Simulation summary

formula & symmetry & method & remark & result \\
\hline
Ba4Ir2O9 & P-3m1 & DFT-r2SCAN & - & density of states N(E) averaged over approximately EF ± 0.4 eV 0.276 states/eV per atom; spin polarization near EF -73.19 %; largest local spin magnetic moment μ_spin 0.932 μ_B \\
Ag2FeSnSe4 & Pmn2_1 & DFT-r2SCAN & not the ground state & largest local spin magnetic moment μ_spin 3.355 μ_B \\